ωB97X-D3(BJ) gives gaseous Rh(NH2)(OAc)2 (name: bis(acetato)(amido)rhodium) a Hirshfeld charge on Rh of 0.51 e, a sum of Hirshfeld atomic charges in the amido ligand of -0.04 e and a Hirshfeld charge on each acetato ligand of -0.24 e.
ωB97X-D3(BJ) gives gaseous RhI2⁺ (triplet, rearranged, cation of: rhodium diiodide) a Hirshfeld charge on Rh of 0.47 e, a partial charge per I atom (Hirshfeld) of 0.27 e, a spin population (Hirshfeld) of the rhodium atom of 1.72 and a Hirshfeld spin density on each iodine atom of 0.14.
ωB97X-D3(BJ) predicts that gaseous Rh(C5Me5)(cod)⁺ (doublet, cation of: (1,5-cyclooctadiene)(pentamethylcyclopentadienyl)rhodium) has a Hirshfeld charge on Rh of 0.39 e, a Hirshfeld charge on the pentamethylcyclopentadienyl ligand of 0.36 e, a Hirshfeld charge on the 1,5-cyclooctadiene ligand of 0.25 e, a spin population (Hirshfeld) of the rhodium atom of 0.42, a Hirshfeld spin population on the pentamethylcyclopentadienyl ligand of 0.37 and a Hirshfeld spin population on the 1,5-cyclooctadiene ligand of 0.21.
ωB97X-D3(BJ) gives gaseous Rh(OH)2⁻ (triplet, anion of: dihydroxorhodium) a Hirshfeld charge on Rh of -0.11 e, a Hirshfeld group charge of each hydroxido ligand of -0.44 e, a spin population (Hirshfeld) of the rhodium atom of 1.75 and a ρ_spin per OH ligand (Hirshfeld) of 0.13.
ωB97X-D3(BJ) gives gaseous RhCp(PH3)⁻ (doublet, anion of: (cyclopentadienyl)(phosphine)rhodium) a Hirshfeld charge on Rh of -0.08 e, a Hirshfeld charge on the Cp ligand of -0.66 e, a Hirshfeld fragment charge q(phosphine) of -0.26 e, a spin population (Hirshfeld) of the rhodium atom of 0.81, a Hirshfeld ρ_spin(Cp) of 0.12 and a Hirshfeld spin population on the PH₃ ligand of 0.07.
ωB97X-D3(BJ) gives gaseous RhOF⁻ (quartet, anion of: fluorooxorhodium) a Hirshfeld charge on Rh of 0.07 e, a Hirshfeld charge on O of -0.56 e, a Hirshfeld charge on F of -0.51 e, a spin population (Hirshfeld) of the rhodium atom of 2.17, a spin population (Hirshfeld) of the oxygen atom of 0.73 and a spin population (Hirshfeld) of the fluorine atom of 0.09.
ωB97X-D3(BJ) predicts that gaseous Rh(C5Me5)(CO)2 (name: dicarbonyl(pentamethylcyclopentadienyl)rhodium) has a Hirshfeld charge on Rh of 0.21 e, a Hirshfeld charge on the pentamethylcyclopentadienyl ligand of -0.02 e and a q_Hirshfeld per CO ligand of -0.09 e.
ωB97X-D3(BJ) gives gaseous RhH2F (name: fluorodihydridorhodium) (remark: a species has a lower, rearranged form) a Hirshfeld charge on Rh of 0.41 e, a partial charge per H atom (Hirshfeld) of -0.04 e and a Hirshfeld charge on F of -0.32 e.